Crystal	System	Functional	Remark	Result
clean (111) surface of copper	reaction ethanedithiol → HS* + C2H4* + HS* (in which further bonds part too; ethanedithiol = 1,2-ethanedithiol), simulation cell cross-section 0.88 nm²	optB88-vdW//r2SCAN+rVV10	r2SCAN+rVV10 missed its lab check on barriers	activation barrier from the adsorbed state 0.62 eV; saddle-point energy relative to the isolated reactants -0.34 eV
Si4O5N2 on Si(001)	Si dangling bond (backed by three Si, a centre of the Pb family) near the interface, 0.9 Å into the Si from interface 1, total charge 0, reaction: Si• + HF → Si-F + H	HISS	one path at one site in one model; a route with other bond changes is lower; the released atom ends up bonded, not free; an end point may not be fully relaxed; more than one step, with one saddle converged; the path dips below its start; not checked against measurements	barrier for the forward reaction 0.89 eV
Y/Nb-codoped ZrO₂ in the antipolar Pbca phase, 6.25 cation% Y and 6.25 cation% Nb	zero pressure, one Zr₂₈Y₂Nb₂O₆₄ SQS	DFT (LDA)	not checked against measurements	energy relative to the polar orthorhombic Pca2_1 phase -12.6 meV per formula unit
Rh(CH3C(O)CHC(CH2)O)(acac) adsorbed on Rh(211)	acac: acetylacetonate	rev-vdW-DF2	-	adsorbate net charge from Bader charge analysis -0.70 e; change in work function due to adsorption of one adsorbate per 1.78 nm² -0.62 eV; highest-frequency harmonic mode of the adsorbate 3062 1/cm
nitrogen–rubidium neutral-atom pair in isolation	lowest electronic state found, unrestricted calculation	scalar-relativistic CCSD(T)	unlike r2SCAN's	net unpaired electron count at an internuclear distance of 1.8 Å 0.00
dried amorphous SiO2, with strained, exposed Si and 1.4 free OH per nm²	C atom (in C6H16HfN2; bonded to 3 H and C; one of 2 alike) of reacted Hf(NEtMe)4 (split into C6H16HfN2 (on O and Si) and 2 × C3H8N (on Si)), coverage 0.69 per nm²	r2SCAN on r2SCAN+rVV10 geometries	one small patch, and a learned potential made the glass; the surface is metastable, as it has a lower form; other products may be lower	initial-state Bader charge of C (no core hole) 0.10 e; net Bader charge of the core-ionized carbon atom, core-hole charge included -1.11 e; Bader electron gain ΔN of the adsorbate in response to core ionization (overestimates the transferred charge) 0.11; spread of the C 1s initial-state shifts across like atoms (highest minus lowest) 0.29 eV
a-InGaZnO₄ obtained at a quenching rate of 3 K ps⁻¹	Ga atom (bonded to 4 O; 3.71 Å from the defect) at an O vacancy holding one H (charge -1; as H on metal; the missing O was bonded to 2 In, 1 Ga and 1 Zn; nearest metals In at 1.3 Å, In at 2.1 Å, Ga at 2.3 Å, Zn at 2.7 Å and Ga at 3.4 Å)	DFT-r2SCAN	not checked against measurements; a learned potential made the glass; metals trap two of the electrons, and in HSE06 such forms are almost never as stable as charge +1; without the cell's charged background, about 0.2 eV higher per unit of positive charge; with the core hole its sign may differ	initial-state Ga 1s core-level shift (CLS) from the mean Ga binding energy in the defect-free film 0.11 eV; initial-state Ga 1s core-level binding energy shift relative to the same atom in the defect-free structure 0.20 eV
reaction TaN* → Ta* + N* on N-terminated ε-TaN(10-11)	-	optB88-vdW//rev-vdW-DF2	this method puts whole depositions too far uphill	reaction energy with each species adsorbed separately 1.31 eV
intermediate in the aqueous cleavage of the Ga-N bond of [Ga(OH)3-NH2]⁻ (a cluster model of GaN in an alkali) by HCl	3 further explicit waters, etchant at 1 mol/L, its parts already together, a path on which the metal first binds the new group; at this point: with the bond whole and a new group other than water on the metal	ωB97M-V/SMD//B3LYP-D4	-	Wiberg bond index of the Ga–N bond to the leaving group 0.38; IAO charge on the central Ga atom 1.18 e; intrinsic atomic orbital (IAO) charge of the departing nitrogen -0.77 e; Ga–Cl Wiberg index for the newly created bond 0.52
H/Si(100)-(2×1) at one H per dimer atom	reaction SiH3(NSi2H6) → SiH3* + NSi2H6* (opening one of the surface's Si-Si bonds), supercell area 1.18 nm², p_gas = 10 Pa	transition-state theory on r2SCAN+rVV10	this method missed its lab check on sticking probabilities; the product can fall back, so it assumes a further step that takes 1 s; with estimated vibrations	log10 of net reaction events per site per second at 150 °C, disregarding competing reactions -20.0; log10 of net reaction events per site per second at 250 °C, disregarding competing reactions -16.6; log10 of net reaction events per site per second at 350 °C, disregarding competing reactions -14.7; log10 of net reaction events per site per second at 450 °C, disregarding competing reactions -14.6
amorphous fluorinated silicon oxide (SiOF) with 7 at.% fluorine (simulation cell Si₃₆F₈O₆₈)	reaction Si-F + H2O → Si-OH + HF of one molecule with one Si-F bond, attack at a single representative 1.58 Å bond, on a four-coordinate Si with F at 1.58 Å and O at 1.60, 1.62 and 1.62 Å, departing F bound to 1 Si	r2SCAN+rVV10	barely checked against measurements; the glass is a bond-switching model; probably about 0.2 eV too low, to judge by coupled cluster on molecules	energy of the transition state with respect to the separated reactants (free molecule and glass) 0.87 eV; activation barrier ΔE‡ referenced to the molecule's most stable precursor state at the bond 1.32 eV
one Fe atom on free-standing pristine monolayer 1T-PtS2	-	rev-vdW-DF2 on r2SCAN+rVV10 geometries	not checked against measurements; assumes that the spin changes freely	permeation barrier across the sheet, referenced to the lowest-energy site 1.78 eV